Simulation summary

AlN (wurtzite), Sc content 27.1% of cation sites, Al35Sc13N48 SQS (one configuration), (0001) film strained biaxially by 0%, homogeneous +P to -P or reverse switching through the layered hexagonal structure by r2SCAN+rVV10 → Ps along c (ΔP/2) 116.1 μC/cm2, mean anion displacement relative to the cations 1.091 Å, path-averaged Z* per anion -3.00 e
Al0.75Sc0.25N (wurtzite), Y content 16.7% of cation sites, Al28Sc12Y8N48 SQS (one configuration), (0001) film strained biaxially by +2%, homogeneous +P to -P or reverse switching through the layered hexagonal structure by DFT-r2SCAN → Ps along c (ΔP/2) 87.3 μC/cm2
wurtzite GaN with B on 4.17% of the cation sites, stress-free, one quasi-random Ga46B2N48 cell, uniform polarization reversal through the layered hexagonal structure by r2SCAN+rVV10 → Ps along c (ΔP/2) 136.5 μC/cm2, mean anion displacement relative to the cations 1.267 Å, path-averaged Z* per anion -2.97 e
wurtzite GaN with Zn on 6.25% of the cation sites and compensating vacancies on 2.08% of the N sites, stress-free, one quasi-random Ga45Zn3N47 cell, uniform polarization reversal through the layered hexagonal structure by r2SCAN+rVV10 → Ps along c (ΔP/2) 130.8 μC/cm2, mean anion displacement relative to the cations 1.279 Å, path-averaged Z* per anion -2.98 e
wurtzite-type AlN with scandium on 16.7% of the cation sites, filling adjoining basal planes sequentially, unstressed, Al40Sc8N48 simulation cell, collective (uniform) polarization switching through a layered hexagonal intermediate structure by DFT-PBEsol → Ps along c (ΔP/2) 125.7 μC/cm2
polar orthorhombic Hf0.5Zr0.5O2 (space group Pca2₁), (001) thin film, in-plane biaxial strain +1%, one Hf16Zr16O64 quasirandom supercell, homogeneous ferroelectric switching along the polar/spacer layer-exchange path by DFT-r2SCAN (remark: not checked against measurements) → Ps along c (ΔP/2) 48.0 μC/cm2
AlN (wurtzite), Sc content 8.33% of cation sites, Al44Sc4N48 SQS (one configuration), (0001) film strained biaxially by -3%, homogeneous +P to -P or reverse switching through the layered hexagonal structure by DFT-PBEsol → Ps along c (ΔP/2) 144.2 μC/cm2
GaN (wurtzite), Gd content 50% of cation sites, zero stress, single Ga24Gd24N48 SQS, homogeneous polarization switching via the nonpolar h-BN-like phase by r2SCAN+rVV10 → Ps along c (ΔP/2) 86.9 μC/cm2, mean anion displacement relative to the cations 1.034 Å, path-averaged Z* per anion -3.08 e
GaN (wurtzite), Gd content 8.33% of cation sites, Ga44Gd4N48 SQS (one configuration), (0001) film strained biaxially by +1%, homogeneous +P to -P or reverse switching through the layered hexagonal structure by DFT (LDA) → Ps along c (ΔP/2) 125.2 μC/cm2
AlN (wurtzite), Ga content 33.3% of cation sites, zero stress, single Al32Ga16N48 SQS, homogeneous polarization switching via the nonpolar h-BN-like phase by DFT-r2SCAN → Ps along c (ΔP/2) 135.2 μC/cm2
AlN (wurtzite), Ga content 8.33% of cation sites, zero stress, single Al44Ga4N48 SQS, homogeneous polarization switching via the nonpolar h-BN-like phase by DFT-PBEsol → Ps along c (ΔP/2) 134.2 μC/cm2
polar orthorhombic HfO2 (space group Pca2₁), (101) film at +2% in-plane biaxial strain, single-domain switching, polar and nonpolar (spacer) layers trading places by DFT-PBEsol (remark: not checked against measurements) → Ps along c (ΔP/2) 49.2 μC/cm2
AlN (wurtzite), Y content 25% of cation sites, zero stress, single Al36Y12N48 SQS, homogeneous polarization switching via the nonpolar h-BN-like phase by DFT-r2SCAN → Ps along c (ΔP/2) 112.2 μC/cm2
Al0.67Sc0.33N (wurtzite), Ga content 16.7% of cation sites, Al24Sc16Ga8N48 SQS (one configuration), (0001) film strained biaxially by +1%, homogeneous +P to -P or reverse switching through the layered hexagonal structure by DFT-PBEsol → Ps along c (ΔP/2) 104.7 μC/cm2
AlN (wurtzite), Y content 16.7% of cation sites, Al40Y8N48 SQS (one configuration), (0001) film strained biaxially by -1%, homogeneous +P to -P or reverse switching through the layered hexagonal structure by r2SCAN+rVV10 → Ps along c (ΔP/2) 125.6 μC/cm2, mean anion displacement relative to the cations 1.197 Å, path-averaged Z* per anion -2.96 e
ZnO (wurtzite), Mg content 33.3% of cation sites, Zn32Mg16O48 SQS (one configuration), (0001) film strained biaxially by +3%, homogeneous +P to -P or reverse switching through the layered hexagonal structure by DFT-r2SCAN → Ps along c (ΔP/2) 67.9 μC/cm2
Ga0.75Sc0.25N (wurtzite), Gd content 2.08% of cation sites, zero stress, single Ga35Sc12GdN48 SQS, homogeneous polarization switching via the nonpolar h-BN-like phase by DFT-PBEsol → Ps along c (ΔP/2) 120.0 μC/cm2
GaN (wurtzite), Y content 8.33% of cation sites, Ga44Y4N48 SQS (one configuration), (0001) film strained biaxially by +2%, homogeneous +P to -P or reverse switching through the layered hexagonal structure by DFT-PBEsol → Ps along c (ΔP/2) 118.8 μC/cm2
wurtzite AlN with Y on 41.7% of the cation sites, stress-free, one quasi-random Al28Y20N48 cell, uniform polarization reversal through the layered hexagonal structure by DFT (LDA) → Ps along c (ΔP/2) 98.1 μC/cm2
Al0.67Sc0.33N (wurtzite), Y content 8.33% of cation sites, Al28Sc16Y4N48 SQS (one configuration), (0001) film strained biaxially by 0%, homogeneous +P to -P or reverse switching through the layered hexagonal structure by DFT (LDA) → Ps along c (ΔP/2) 98.7 μC/cm2
wurtzite Al0.75Sc0.25N with Gd on 16.7% of the cation sites, stress-free, one quasi-random Al28Sc12Gd8N48 cell, uniform polarization reversal through the layered hexagonal structure by DFT (LDA) → Ps along c (ΔP/2) 101.3 μC/cm2
GaN (wurtzite), Gd content 16.7% of cation sites, Ga40Gd8N48 SQS (one configuration), (0001) film strained biaxially by +1%, homogeneous +P to -P or reverse switching through the layered hexagonal structure by r2SCAN+rVV10 → Ps along c (ΔP/2) 116.4 μC/cm2, mean anion displacement relative to the cations 1.201 Å, path-averaged Z* per anion -3.02 e
Ga0.75Sc0.25N (wurtzite), Gd content 4.17% of cation sites, zero stress, single Ga34Sc12Gd2N48 SQS, homogeneous polarization switching via the nonpolar h-BN-like phase by DFT (LDA) → Ps along c (ΔP/2) 119.6 μC/cm2
wurtzite Al0.75Sc0.25N with Y on 8.33% of the cation sites, (0001) film at -3% biaxial strain, one quasi-random Al32Sc12Y4N48 cell, uniform polarization reversal through the layered hexagonal structure by DFT-PBEsol → Ps along c (ΔP/2) 126.0 μC/cm2